the reaction cyclo[C(CH)CHCHCHCH]* → CHCHCHCHCCH* on Hf/N-terminated HfN(100) was studied in RPBE//rev-vdW-DF2 (remark: not checked against measurements), where its reaction energy at infinite separation of the adsorbed species equals 0.76 eV.

Within optB88-vdW//rev-vdW-DF2, the splitting of adsorbed O2 into 2 adsorbed oxygen atoms on the iridium (111) surface carrying 1.9 cyclopentadienyl groups per square nanometer (cell cross-section 1.61 nm^2) (remark: not checked against measurements; an adsorbed state may be short-lived; the layer has a lower arrangement that the search missed) is found to have a reaction energy at infinite separation of the adsorbed species of -2.24 eV.

Al(C2H5)Cl2(ads) → Al(C2H5)Cl(ads) + Cl(ads) on Al-terminated D023-ZrAl3(110) was studied in r2SCAN+rVV10//rev-vdW-DF2 (remark: this method puts whole depositions too far uphill), where its reaction energy at infinite separation of the adsorbed species equals 0.02 eV.

Within HSE06-D3(BJ)//r2SCAN+rVV10, the reaction O-AlEt2* + OH → O-AlEt(CH2CH2)* + H2O (hydrogen abstraction by a radical; following O-H* + AlEt3 → O-AlEt2* + C2H6; the grafted Al is bonded to one O and one OH of the surface) on α-cristobalite SiO2(101) surface with 4.9 single silanol groups/nm² (slab area 1.63 nm² per cell) (remark: not checked against measurements) is found to have an E_rxn (non-interacting reactants to non-interacting products) of -0.95 eV, a reaction energy ΔEr before product desorption, referenced to the separated reactants of -1.39 eV and an E_des of the gas-phase product of 0.44 eV.